Calculated properties

r2SCAN run on GdYbRh2B2N2 [P4mm] finished: size of the spin moment per gadolinium atom with spin-orbit interaction included = 6.84 Bohr magnetons, size of the spin moment per ytterbium atom with spin-orbit interaction included = 0.27 Bohr magnetons
r2SCAN+U run on PbCu2(TeO3)2Cl2 [P2_1] finished: size of the spin moment per copper atom with spin-orbit interaction included = 0.68 Bohr magnetons
r2SCAN run on sodium plutonium fluoride NaPu2F7 [R-3m] finished: size of the spin moment per plutonium atom with spin-orbit interaction included = 4.15 Bohr magnetons
r2SCAN+rVV10 run on rubidium potassium uranium sulfide Rb2KUS4 [P2/m] finished: size of the spin moment per uranium atom with spin-orbit interaction included = 1.07 Bohr magnetons
r2SCAN run on actinium aluminum osmium oxide AcAlOsO6 [P312] finished: size of the spin moment per osmium atom with spin-orbit interaction included = 0.82 Bohr magnetons
r2SCAN+U run on Mn3Cr3Sb2O16 [Cm] finished: size of the spin moment per manganese atom with spin-orbit interaction included = 2.71 Bohr magnetons, net μ_spin (SOC) = 17.00 μB per formula unit
r2SCAN+rVV10 run on iridium vanadium telluride IrVTe4 [Cm] finished: size of the spin moment per vanadium atom with spin-orbit interaction included = 1.42 Bohr magnetons
r2SCAN run on rubidium copper mercury fluoride RbCuHgF6 [Imma] finished: size of the spin moment per copper atom with spin-orbit interaction included = 1.16 Bohr magnetons
r2SCAN run on V-Cr-Pt compound V4Cr3Pt [P4/mmm] finished: size of the spin moment per vanadium atom with spin-orbit interaction included = 1.25 Bohr magnetons, net μ_spin (SOC) = 0.17 μB per formula unit
r2SCAN run on FeCo4Pt3 [Immm] finished: size of the spin moment per iron atom with spin-orbit interaction included = 3.34 Bohr magnetons, size of the spin moment per cobalt atom with spin-orbit interaction included = 2.06 Bohr magnetons, size of the spin moment per platinum atom with spin-orbit interaction included = 0.36 Bohr magnetons, net μ_spin (SOC) = 12.00 μB per formula unit
r2SCAN+U run on barium yttrium tungsten oxide Ba2YWO6 [C2/m] finished: size of the spin moment per tungsten atom with spin-orbit interaction included = 0.40 Bohr magnetons
r2SCAN run on calcium titanium antimonide CaTiSb [P4/nmm] finished: size of the spin moment per titanium atom with spin-orbit interaction included = 1.11 Bohr magnetons